Simulation summary

crystal, system, method, remark, E(parent bulk) − E(monoclinic P21/c bulk) [meV per cation]
unsupported (111) nanosheet comprising 5 cationic layers of orthorhombic Pca21-Hf0.5Zr0.5O2, "polarized along c, alternating planes of hafnium and zirconium, F⁻ attached to the positive face and fluorine substituted for oxygen on the negative face, 2 of each per 45 Å²", PBEsol on r2SCAN+rVV10 geometries, not checked against measurements, 55.2
"t-HfO2 (112) slab in vacuum (P42/nmc, 5 cation layers)", "symmetry-restricted bare slab, Miller indices for a 3.6 × 3.6 × 5.2 Å cell", HSE06 on r2SCAN+rVV10 geometries, not checked against measurements, 154.7
unsupported 2-cation-layer ZrO2 (111) slab cleaved from the centrosymmetric orthorhombic Pbcn phase, "hkl relative to a 5.0 Å × 5.6 Å × 5.2 Å cell, unpassivated", r2SCAN on r2SCAN+rVV10 geometries, not checked against measurements, 125.9